Calculated properties

According to GGA-PBE, a two-dimensional crystal of ZrHfS₂Se₂ has an EA of 5.19 eV.
At the LDA level, a two-dimensional crystal of MoWSe₄ (space group C2/m, #12) (2L) shows an EA of 4.23 eV.